## orthorhombic ZnTm2BaO5 [#62]
r2SCANh results
remark: 4f levels left out
computed minimum vertical gap between the valence and conduction bands: 4.55 eV